Simulation summary

hydroxylated α-Al2O3(0001) surface with 15.3 bridging OH groups per nm², Si atom (in C8H11O2Si; bonded to 2 O and C, and to O of the surface) of the adsorbed product of the step O-H* + SiPh(OMe)3 → O-SiPh(OMe)2* + MeOH, θ = 0.73 nm⁻²
functional: PBEsol ΔSCF on r2SCAN+rVV10 geometries
remark: not checked against measurements; the product may have lower forms
core-level Si 2p3/2 binding-energy shift (relative to Si bonded to 3 O and C in gaseous SiPh(OMe)3): -0.84 eV

bare Si(100) in the p(2×2) buckled-dimer reconstruction, Si atom (bonded to 2 Cl, and to 2 Si of the surface) of intact adsorbed SiCl2, θ = 0.85 nm⁻²
functional: PBEsol ΔSCF on r2SCAN+rVV10 geometries
remark: not checked against measurements; at best metastable, as a reacted form is lower
ΔBE(Si 2p3/2) vs. gas-phase SiCl2 (reference Si bonded to 2 Cl): -3.23 eV

bare AlN(10-10), Si atom (in C3H9Si; bonded to 3 C, and to N of the surface) of reacted SiMe4 (split into C3H9Si (on Al and N) and CH3 (on Al)), coverage 1.08 per nm²
functional: HSE06 ΔSCF on r2SCAN+rVV10 geometries
remark: not checked against measurements; other products may be lower
core-level Si 2p3/2 binding-energy shift (relative to Si bonded to 4 C in gaseous SiMe4): 0.12 eV

clean Co(0001) surface, Si atom (in C3H7ClSi; bonded to C and Cl, and to 2 Co of the surface) of reacted Si(nPr)Cl3 (split into C3H7ClSi (on Co) and 2 × Cl (on Co)), θ = 1.19 nm⁻²
functional: PBEsol ΔSCF on r2SCAN+rVV10 geometries
remark: not checked against measurements; other products may be lower
core-level Si 2p3/2 binding-energy shift (relative to Si bonded to C and 3 Cl in gaseous Si(nPr)Cl3, after adding the adsorbate-free surface's work function): -3.70 eV

bare Mo(110), Si atom (bonded to 3 H and N, and to 2 Mo of the surface) of intact adsorbed trisilylamine, coverage 0.89 per nm²
functional: PBEsol ΔSCF on r2SCAN+rVV10 geometries
remark: not checked against measurements; partly dissociated, with a bond stretched by over 18%; at best metastable, as a reacted form is lower
Si 2p3/2 binding energy shift relative to Si bonded to 3 H and N in gas-phase SiH3(NSi2H6), with the work function of the adsorbate-free surface added: -1.91 eV

HfO2(-111) (monoclinic, clean surface), Si atom (bonded to 4 Cl, and to O of the surface) of intact adsorbed SiCl4, θ = 0.76 nm⁻²
functional: r2SCAN ΔSCF on r2SCAN+rVV10 geometries
remark: not checked against measurements; at best metastable, as a reacted form is lower
ΔBE(Si 2p3/2) vs. gas-phase SiCl4 (reference Si bonded to 4 Cl): -1.85 eV
initial-state component of the Si 2p3/2 binding energy shift with respect to Si coordinated by 4 Cl atoms in gaseous SiCl4: -0.51 eV
final-state term of ΔBE(Si 2p3/2) vs. gas-phase SiCl4 (reference Si bonded to 4 Cl): -1.34 eV

dried a-SiO2 slab with a free OH coverage of 1.4 nm⁻² and strained Si exposed at the surface, Si atom (bonded to 3 C and N; one of 2 alike) of intact adsorbed SiMe3(NHSiMe3), θ = 0.69 nm⁻²
functional: r2SCAN ΔSCF on r2SCAN+rVV10 geometries
remark: not checked against measurements; one small patch, and a learned potential made the glass; the surface is metastable, as it has a lower form
core-level Si 2p3/2 binding-energy shift (relative to Si bonded to N and 3 C in gaseous SiMe3(NHSiMe3)): 1.25 eV
initial-state part of the Si 2p3/2 shift (relative to Si bonded to N and 3 C in gaseous SiMe3(NHSiMe3)): 1.95 eV
final-state (screening) part of the Si 2p3/2 shift (relative to Si bonded to N and 3 C in gaseous SiMe3(NHSiMe3)): -0.70 eV

bare RuAl(110), Si atom (bonded to 4 F, and to 2 Ru of the surface) of intact adsorbed SiF4, coverage 1.00 per nm²
functional: RPBE ΔSCF on r2SCAN+rVV10 geometries
remark: not checked against measurements; partly dissociated, with a bond stretched by over 18%; at best metastable, as a reacted form is lower
EB(Si 2p3/2) + Φ(adsorbate-free surface) − EB(Si 2p3/2 of Si bonded to 4 F in gas-phase SiF4): -5.17 eV

bare Ru(0001), Si atom (in C3H9Si; bonded to 3 C, and to Ru of the surface) of the adsorbed product of the step SiMe3(NMe2) → SiMe3* + NMe2*, coverage 0.99 per nm²
functional: PBEsol ΔSCF on r2SCAN+rVV10 geometries
remark: not checked against measurements; the product may have lower forms
core-level Si 2p3/2 binding-energy shift (relative to Si bonded to N and 3 C in gaseous SiMe3(NMe2), after adding the adsorbate-free surface's work function): -1.58 eV

clean W(110) surface, Si atom (in SiH; bonded to H, and to 3 W of the surface) of reacted SiH4 (split into SiH3 (on W) and H (on W)), θ = 0.88 nm⁻²
functional: r2SCAN ΔSCF on r2SCAN+rVV10 geometries
remark: not checked against measurements; other products may be lower
EB(Si 2p3/2) + Φ(adsorbate-free surface) − EB(Si 2p3/2 of Si bonded to 4 H in gas-phase SiH4): -2.46 eV
Si 2p3/2 BE shift due to initial-state effects, relative to Si with bonds to 4 H in SiH4 vapor, with the adsorbate-free surface's WF added: 1.31 eV
final-state (FS) term of the Si 2p3/2 CLS (ref. Si bound to 4 H in SiH4 gas, adsorbate-free surface WF added): -3.77 eV

clean Cu(111) surface, Si atom (in Cl2HSi; bonded to H and 2 Cl, and to 3 Cu of the surface) of reacted SiHCl3 (split into Cl2HSi (on Cu) and Cl (on Cu)), θ = 1.14 nm⁻²
functional: RPBE ΔSCF on r2SCAN+rVV10 geometries
remark: not checked against measurements; other products may be lower
Si 2p3/2 core-electron binding energy shift (ΔCEBE) relative to Si attached to H and 3 Cl in an isolated SiHCl3 molecule, after adding the adsorbate-free slab's work function: -3.91 eV

ZrO2(-111) (monoclinic, clean surface), Si atom (in SiH3; bonded to 3 H, and to O of the surface) of reacted trisilylamine (split into SiH3 (on O) and H6NSi2 (on Zr)), θ = 0.75 nm⁻²
functional: r2SCAN ΔSCF on r2SCAN+rVV10 geometries
remark: not checked against measurements; other products may be lower
Si 2p3/2 photoelectron binding-energy shift ΔEb, taking Si bonded to 3 H and N in gaseous SiH3(NSi2H6) as zero: -0.72 eV
initial-state part of the Si 2p3/2 shift (relative to Si bonded to 3 H and N in gaseous SiH3(NSi2H6)): 0.39 eV
final-state (screening) part of the Si 2p3/2 shift (relative to Si bonded to 3 H and N in gaseous SiH3(NSi2H6)): -1.11 eV

Ir(111) with a quarter monolayer of O adsorbed at fcc hollows in a (2×2) pattern, Si atom (bonded to N and 3 C; one of 2 alike) of intact adsorbed SiMe3(NHSiMe3), θ = 0.98 nm⁻²
functional: r2SCAN ΔSCF on r2SCAN+rVV10 geometries
remark: not checked against measurements
core-level Si 2p3/2 binding-energy shift (relative to Si bonded to N and 3 C in gaseous SiMe3(NHSiMe3), after adding the adsorbate-free surface's work function): -0.40 eV
initial-state part of the Si 2p3/2 shift (relative to Si bonded to N and 3 C in gaseous SiMe3(NHSiMe3), after adding the adsorbate-free surface's work function): 0.97 eV
final-state (screening) part of the Si 2p3/2 shift (relative to Si bonded to N and 3 C in gaseous SiMe3(NHSiMe3), after adding the adsorbate-free surface's work function): -1.37 eV

bare CoSi2(111), ending in a Si-Co-Si trilayer, Si atom (bonded to 2 H and 2 I) of intact adsorbed SiH2I2, coverage 0.91 per nm²
functional: RPBE ΔSCF on r2SCAN+rVV10 geometries
remark: not checked against measurements; at best metastable, as a reacted form is lower
Si 2p3/2 XPS chemical shift vs. Si bonded to 2 H and 2 I in SiH2I2 vapor with the adsorbate-free surface's work function added: -1.84 eV

pristine am-InGaZnO4 surface, Si atom (in C6H16NSi; bonded to 2 H and N, and to O of the surface) of reacted SiH3(NiPr2) (split into C6H16NSi (on Ga and O) and H (on Zn)), θ = 0.86 nm⁻²
functional: HSE06 ΔSCF on r2SCAN+rVV10 geometries
remark: not checked against measurements; one small patch, and a learned potential made the glass; other products may be lower
Si 2p3/2 photoelectron binding-energy shift ΔEb, taking Si bonded to 3 H and N in gaseous SiH3(NiPr2) as zero: 1.26 eV

bare Pnma-NiSi(010) (shortest cell edge along b), Si atom (in F3Si; bonded to 3 F, and to Si of the surface) of reacted SiF4 (split into F3Si (on Si) and F (on Si)), θ = 0.89 nm⁻²
functional: RPBE ΔSCF on r2SCAN+rVV10 geometries
remark: not checked against measurements; the thin slab distorts; the surface is metastable, as it has a lower form; other products may be lower
EB(Si 2p3/2) + Φ(adsorbate-free surface) − EB(Si 2p3/2 of Si bonded to 4 F in gas-phase SiF4): -4.84 eV

clean MgO(100), Si atom (bonded to 3 Cl and Si) of intact adsorbed Si2Cl6, θ = 0.71 nm⁻²
functional: PBEsol ΔSCF on r2SCAN+rVV10 geometries
remark: not checked against measurements; a bond of the surface opens
Si 2p3/2 BE shift (reference: Si attached to Si and 3 Cl in Si2Cl6 vapor): -2.03 eV

Si0.5Ge0.5(100)-(2×1) slab whose dimer atoms each carry one H, Si atom (in F2Si; bonded to 2 F, and to Si and Ge of the surface) of reacted SiF2 (inserted into a surface Ge-Si bond), θ = 0.82 nm⁻²
functional: r2SCAN ΔSCF on r2SCAN+rVV10 geometries
remark: not checked against measurements; one random arrangement of the alloy; other products may be lower
ΔBE(Si 2p3/2) vs. gas-phase SiF2 (reference Si bonded to 2 F): -3.92 eV
initial-state component of the Si 2p3/2 binding energy shift with respect to Si coordinated by 2 F atoms in gaseous SiF2: -0.28 eV
final-state term of ΔBE(Si 2p3/2) vs. gas-phase SiF2 (reference Si bonded to 2 F): -3.64 eV

clean Rh(111) surface, Si atom (in C4H13NSi2; bonded to N and 3 C) of reacted SiMe3(NHSiMe3) (split into C4H13NSi2 (on Rh) and 2 × CH3 (on Rh)), θ = 1.01 nm⁻²
functional: r2SCAN ΔSCF on r2SCAN+rVV10 geometries
remark: not checked against measurements; other products may be lower; the hole is probably overscreened in this small cell
core-level Si 2p3/2 binding-energy shift (relative to Si bonded to N and 3 C in gaseous SiMe3(NHSiMe3), after adding the adsorbate-free surface's work function): 0.18 eV
final-state (screening) part of the Si 2p3/2 shift (relative to Si bonded to N and 3 C in gaseous SiMe3(NHSiMe3), after adding the adsorbate-free surface's work function): -1.71 eV

β-Si3N4(0001) with 6.0 NH2 and 6.0 NH per nm², Si atom (in SiH3; bonded to 3 H, and to N of the surface) of the adsorbed product of the step N-H* + Si2H6 → N-SiH3* + SiH4, coverage 0.67 per nm²
functional: HSE06 ΔSCF on r2SCAN+rVV10 geometries
remark: not checked against measurements; the product may have lower forms
Si 2p3/2 BE shift (reference: Si attached to Si and 3 H in Si2H6 vapor): -1.38 eV

clean GaAs(110), Si atom (in C3H9Si; bonded to 3 C, and to As of the surface) of the adsorbed product of the step SiMe3(NMe2) → SiMe3* + NMe2*, θ = 0.74 nm⁻²
functional: PBEsol ΔSCF on r2SCAN+rVV10 geometries
remark: not checked against measurements; the product may have lower forms
Si 2p3/2 core-level shift relative to Si bonded to N and 3 C in gas-phase SiMe3(NMe2): -0.71 eV

clean C54-TiSi2(001), Si atom (bonded to 2 H and 2 Cl, and to Ti and 2 Si of the surface) of intact adsorbed SiH2Cl2, θ = 0.64 nm⁻²
functional: RPBE ΔSCF on r2SCAN+rVV10 geometries
remark: not checked against measurements; the thin slab distorts; the surface is metastable, as it has a lower form; at best metastable, as a reacted form is lower
Si 2p3/2 XPS chemical shift vs. Si bonded to 2 H and 2 Cl in SiH2Cl2 vapor with the adsorbate-free surface's work function added: -4.05 eV

distorted cubic TaN(100) without adsorbates, Si atom (in C3H9Si; bonded to 3 C, and to N of the surface) of reacted SiMe3(NMe2) (split into C3H9Si (on N) and C2H6N (on Ta)), θ = 0.65 nm⁻²
functional: PBEsol ΔSCF on r2SCAN+rVV10 geometries
remark: not checked against measurements; the thin slab distorts; the surface is metastable, as it has a lower form; the slab is probably too thin, so it may be 0.4 eV off; other products may be lower
core-level Si 2p3/2 binding-energy shift (relative to Si bonded to N and 3 C in gaseous SiMe3(NMe2), after adding the adsorbate-free surface's work function): -1.08 eV